DFT results

| Formula | Symmetry | Functional | Volume per atom [Å³/atom] |
|---|---|---|---|
| Hf3WCo2Ge3 | Amm2, #38 | HISS | 15 |